Simulation summary

According to RPBE//r2SCAN+rVV10, the reaction Hf(acac)3* + F* → Hf vacancy + HfF(acac)3(g) at a top Hf atom (originally bonded to 5 F and 1 O) on amorphous HfO2 surface with an F coverage of 6.7 nm⁻² (surface area of 1.19 nm² per cell) (remark: not checked against measurements; a state may be metastable; crowded by its periodic images; one patch of a glass that a learned potential made; the surface is metastable, as it has a lower form) has a desorption energy of the etching product of -0.08 eV.

According to RPBE//r2SCAN+rVV10, the reaction Al(HCOO)* + 2 F* → Al vacancy + AlF2(HCOO)(g) at a top Al atom (originally bonded to 5 F) on α-AlF3(01-12) at its fivefold site (1.92 nm² cell) (remark: not checked against measurements) has a desorption energy of the etching product of 3.55 eV.